formula  symmetry  case  functional  remark  result
NdAlO3  R-3c  -  r2SCAN  4f levels left out  calculated band gap 4.76 eV
Mo5B3 (molybdenum boride)  I4/mcm  (112) face  r2SCAN  -  surface energy 3.04 J/m2
VTe (vanadium telluride)  P4/nmm  -  r²SCAN+rVV10  -  shear modulus 18 GPa; Young's modulus 43 GPa
Ti-Nb-Bi compound Ti2NbBi  P42/mmc  -  r2SCAN  -  calculated band gap 0.00 eV